Crystal  Space group  System  Theory  Remark  Highest optical phonon frequency at Γ [cm^-1]
Cd2AsCl  R3m  +2.4% biaxial strain in the (0001) plane  DFT (PBE)  without LO-TO splitting  203